{"compound": "Y2PdSe", "space_group": "R-3m", "method": "r2SCAN+rVV10", "modulus of rigidity [GPa]": 30, "elastic modulus [GPa]": 79}
{"compound": "ZrMoAl", "space_group": "Imma", "method": "DFT (r2SCAN)", "modulus of rigidity [GPa]": 73, "elastic modulus [GPa]": 190}
{"compound": "La2YO3", "space_group": "P-3m1", "method": "DFT (r2SCAN)", "modulus of rigidity [GPa]": 72, "elastic modulus [GPa]": 182}
{"compound": "Mn5Ga3", "space_group": "P63/mcm", "method": "DFT (r2SCAN)", "modulus of rigidity [GPa]": 63, "elastic modulus [GPa]": 153}
{"compound": "MgHgTeSe", "space_group": "R3m", "method": "r2SCAN+rVV10", "modulus of rigidity [GPa]": 14, "elastic modulus [GPa]": 38}
{"compound": "MgHgTe2", "space_group": "R3m", "method": "r2SCAN+rVV10", "modulus of rigidity [GPa]": 13, "elastic modulus [GPa]": 35}
{"compound": "double perovskite Ca2FeMoO6", "method": "r2SCAN+U", "modulus of rigidity [GPa]": 65, "elastic modulus [GPa]": 170}
{"compound": "Sc2InTe", "space_group": "R-3m", "method": "DFT (r2SCAN)", "modulus of rigidity [GPa]": 30, "elastic modulus [GPa]": 77}
{"compound": "Sn(PO4)F", "space_group": "Pnma", "method": "DFT (r2SCAN)", "modulus of rigidity [GPa]": 42, "elastic modulus [GPa]": 105}
{"compound": "BiSc3Te2", "space_group": "P63/mmc", "method": "DFT (r2SCAN)", "modulus of rigidity [GPa]": 39, "elastic modulus [GPa]": 97}
{"compound": "alpha-Na2UO4", "method": "DFT (r2SCAN)", "modulus of rigidity [GPa]": 37, "elastic modulus [GPa]": 93}
{"compound": "Ag2CdIn", "space_group": "Pmm2", "method": "DFT (r2SCAN)", "modulus of rigidity [GPa]": 27, "elastic modulus [GPa]": 74}